Crystal; System; Method; Remark; Segregation energy from the sixth atomic layer to the top atomic layer, negative if favourable [eV]; Segregation energy from the 6th to the 2nd atomic layer, negative if favorable [eV]; Energy change on moving the atom from the sixth layer to the third layer [eV]; Energy change on moving the atom from the sixth to the fourth layer [eV]
bare GaAs (110) slab subjected to +3.0% in-plane strain; neutral Sb atom on As's site, 1.44 nm² slab cell; rev-vdW-DF2//r2SCAN+rVV10; r2SCAN+rVV10 missed its lab check; -0.30; -0.05; -0.05; -0.02